{"formula": "Ni", "sg": "Fm-3m", "case": "Ag on Ni's site at the 1/2⟨110⟩ edge dislocation, Burgers vector 1/2⟨110⟩, line along ⟨112⟩, glide plane (111), one defect per 8.7 Å of line", "xc": "RPBE", "distance between Ag and its closest neighboring atom in the bulk [Å]": 2.59, "Löwdin charge of Ag in the bulk [e]": 0.32, "Hirshfeld magnetic moment of Ag in the bulk [Bohr magnetons]": 0.02}
{"formula": "titanium", "sg": "#194", "case": "Ag replacing Ti at the I2 fault, (0001) plane,", "xc": "r2SCAN", "remark": "this method probably overstates the magnetism", "shortest interatomic distance from Ag at the site adjacent to the fault plane (closest site) [Å]": 2.928, "dNN(Ag) far from the fault [Å]": 2.887, "defect relaxation volume away from the fault, in the bulk-like region [Å³]": -0.7}
{"formula": "Ag atom inserted into amorphous SiO2", "case": "charge 0, mean over cells' lowest sites", "xc": "r2SCAN", "remark": "this method missed its lab check; a learned potential made the glass", "nearest-neighbor distance of Ag [Å]": 3.21}
{"formula": "Co", "sg": "P63/mmc", "case": "Ag on Co's site at the prismatic ⟨a⟩ edge dislocation, Burgers vector 1/3⟨11-20⟩, line along [0001], glide plane (1-100), one defect per 8.2 Å of line", "xc": "RPBE", "dNN(Ag) at the dislocation core [Å]": 2.56, "Löwdin atomic charge of Ag at the dislocation core [e]": 0.30, "distance of the lowest-energy site from the dislocation core centre [Å]": 1.4, "excess Voronoi volume of its most stable site in the clean dislocation core [%]": 18.3}
{"formula": "platinum", "sg": "#225", "case": "substitutional Ag (Pt site) at the 1/2⟨110⟩ dislocation of 60° character, Burgers vector 1/2⟨110⟩, line along ⟨110⟩, glide plane (111), one defect per 8.3 Å of line", "xc": "PBEsol", "dNN(Ag) at the dislocation core [Å]": 2.72, "Löwdin atomic charge of Ag at the dislocation core [e]": 0.43, "distance of the lowest-energy site from the dislocation core centre [Å]": 2.5, "excess Voronoi volume of its most stable site in the clean dislocation core [%]": 7.4}